Crystal & Space group & System & Method & Film thickness t between the outermost non-hydrogen atom centers [Å] & Closest contact distance among atoms other than hydrogen [Å] \\
\hline
SnGeSi4 & I-4m2 & (100) surface, 8.0 Å film, hydrogen-capped & HSE06 & 6.160 & 2.339 \\
SnGe4C & I-4m2 & (100) surface, 5.7 Å film, hydrogen-capped & r2SCAN & 4.120 & 1.977 \\
Ge2Si3 & C2/c & (001) surface, 12.4 Å film, hydrogen-capped & HSE06 & 11.83 & 2.333 \\
Sn2GeSi(010) slab & P21/m, no. 11 & 6.4 Å film, hydrogen-capped & HSE06 & 4.250 & 2.388 \\